{"compound": "La2SI2", "space_group": "R-3m", "method": "DFT (r2SCAN)", "polarization-dependent reflectance difference (633 nm) [points]": 27}
{"compound": "BaCdGa4O8(0001) surface", "space_group": "P-31m", "method": "DFT (r2SCAN)", "ionization potential (IP) [eV]": 5.62}
{"compound": "Co3Be2B", "space_group": "Cmcm", "method": "DFT (r2SCAN)", "ΔHf [eV atom⁻¹]": -0.15}
{"compound": "Ag2HgSiTe2Se2", "space_group": "C2", "method": "hybrid DFT (HSE06)", "calculated band gap [eV]": 1.01}
{"compound": "Cd4BeTe5", "space_group": "I-4", "method": "PBEsol, with the gap widened to HSE06's", "electronic dielectric constant with a scissor shift to the HSE06 band gap": 7.2, "static dielectric constant with the band gap corrected to the HSE06 value": 10.2}
{"compound": "chalcopyrite BeGeN2", "system": "temperature: 300", "method": "Boltzmann equation in r2SCAN", "isotropic average of the lattice thermal conductivity tensor at room temperature (Boltzmann transport, r2SCAN meta-GGA) [W/(m K)]": 78.85, "r2SCAN phonon thermal conductivity κph in the direction of poorest heat conduction at room temperature [W/(m K)]": 74.2, "r2SCAN Boltzmann-transport lattice thermal conductivity anisotropy (highest/lowest direction) at room temperature": 1.19, "mean relative phonon linewidth at room temperature (BTE, r2SCAN) [%]": 0.23, "fractional contribution of intermode tunnelling to κph at room temperature from the phonon Boltzmann equation in r2SCAN [%]": 0.39}
{"compound": "Pd4S", "space_group": "P-421c", "method": "r2SCAN, from the Fermi surface", "average plasma frequency ωp [eV]": 2.64}
{"compound": "Ag2HgSiTeS3(111) surface", "space_group": "Cm", "method": "r2SCAN+rVV10", "surface energy σ [J m-2]": 0.41}
{"compound": "β-nickel monoaluminide", "system": "wavelength: 555, thickness: 200", "method": "PBEsol, from the optical spectrum", "Drude plasma energy ħω_p [eV]": 7.23}
{"compound": "Ga2BiSb", "space_group": "I-42d", "method": "r2SCAN+rVV10", "visible light transmittance of a film 10 nm thick [%]": 32, "Q_LSP (−ε′/ε″) at 633 nm": 0.00, "power reflection coefficient at 633 nm [%]": 46, "polarization-dependent reflectance difference (633 nm) [points]": 2, "red-green coordinate a* minus yellow-blue coordinate b*": 3.7}
{"compound": "Cd2Zn2SeS3", "space_group": "C2", "method": "r2SCAN+rVV10", "K0 [GPa]": 69}
{"compound": "Sb2TeSe2", "space_group": "R3m", "method": "phonons at Γ and the response to a field (r2SCAN+rVV10)", "εs (AMSET input)": 127.0, "effective polar optical phonon energy [meV]": 20}
{"compound": "Na3V3O8", "space_group": "C2/c", "method": "r2SCAN+U", "shear modulus G [GPa]": 33, "elastic modulus [GPa]": 85}
{"compound": "bismuth scandate", "space_group": "R3c", "method": "DFT (r2SCAN)", "remark": "without LO-TO splitting", "top zone-centre optical mode [cm⁻¹]": 668}
{"compound": "ScInS3", "space_group": "Fddd", "method": "r2SCAN+rVV10", "D_calc [g/cc]": 3.86, "energy relative to the most stable decomposition products [meV per atom]": 61, "atomisation energy per atom [eV atom⁻¹]": 4.65}
{"compound": "RaP8", "space_group": "P-1", "method": "DFT (r2SCAN)", "ΔHf [eV atom⁻¹]": -0.38}
{"compound": "SrNi2Ge", "space_group": "P6_3/mmc", "method": "DFT (r2SCAN)", "r2SCAN electron-phonon resistivity at room temperature in the lowest-resistivity direction, including any SOC correction [micro-ohm cm]": 7.91}
{"compound": "Al11O15N", "space_group": "P1", "method": "DFT (r2SCAN)", "total magnetic moment per atom [Bohr magnetons per atom]": 0.00}
{"compound": "Na2MgGeTe4", "space_group": "I-42m", "method": "hybrid DFT (HSE06)", "calculated band gap [eV]": 0.87}
{"compound": "CaY3", "space_group": "P-6m2", "method": "r2SCAN+rVV10", "remark": "the magnetic order is undecided", "maximum on-site magnetic moment [μB]": 0.33, "Js [T]": 0.02, "unsigned degree of spin polarisation at EF [%]": 21, "lowest energy among non-FM spin configurations, referenced to FM [meV per magnetic atom]": -8}
{"compound": "NaSrTa2O6F(100) surface", "space_group": "Imma", "method": "DFT (r2SCAN)", "surface energy σ [J m-2]": 1.18}
{"compound": "Pa2Co6B", "space_group": "Fm-3m", "method": "DFT (r2SCAN)", "D_calc [g/cc]": 12.16, "energy relative to the most stable decomposition products [meV per atom]": 15, "atomisation energy per atom [eV atom⁻¹]": 5.52, "density of states at the Fermi level [per eV per atom]": 0.56}
{"compound": "Sc3SnN2", "space_group": "P6_3/mmc", "method": "phonons alone in PBEsol, at 300 K", "electron mean free path at room temperature [nm]": 17.3}
{"compound": "RbC6", "space_group": "P63/mmc", "method": "DFT (r2SCAN)", "volume per atom [Å³ per atom]": 12.9}
{"compound": "BaPtGe3", "space_group": "I4mm", "method": "r2SCAN with the coupling to phonons", "electronic specific heat coefficient γ calculated with r2SCAN [mJ/(mol K²)]": 4.92}
{"compound": "Sc4P3S", "space_group": "I4/mmm", "method": "DFT (r2SCAN)", "λ × mean-squared phonon energy [meV²]": 185, "logarithmic moment ω_log of the Eliashberg spectral function at the r2SCAN level, after any spin-orbit correction [meV]": 29.6}
{"compound": "In2TeSe4", "space_group": "C2/m", "system": "temperature: 300, bands: hse06, carriers: electrons, doping: 19", "method": "strained cells' levels (r2SCAN, without spin-orbit coupling)", "conduction-band deformation potential [eV]": 2.4}
{"compound": "Fe8Co2Ga", "space_group": "R3m", "method": "DFT (r2SCAN)", "D_calc [g/cc]": 8.15, "energy relative to the most stable decomposition products [meV per atom]": 18, "atomisation energy per atom [eV atom⁻¹]": 4.63, "density of states at the Fermi level [per eV per atom]": 0.39}
{"compound": "Rb2HgSnTe4", "space_group": "I-42m", "method": "HSEsol", "high-frequency dielectric constant ε∞": 6.97, "frequency of the lowest Γ-point optical mode [cm⁻¹]": 32, "highest zone-centre phonon wavenumber with the longitudinal-optical (LO) correction [cm⁻¹]": 205}
{"compound": "stannite CuZn2InS4", "method": "HISS", "calculated bandgap energy Eg from HISS [eV]": 2.58, "offset of the lowest direct gap above the band gap calculated with HISS [eV]": 0.00}
{"compound": "RbLa3Te4", "space_group": "P63/mmc", "method": "r2SCAN+rVV10", "shear modulus G [GPa]": 19, "elastic modulus [GPa]": 48}
{"compound": "Nb5GaB2(102) surface", "space_group": "I4/mcm", "method": "DFT (r2SCAN)", "surface energy σ [J m-2]": 2.60}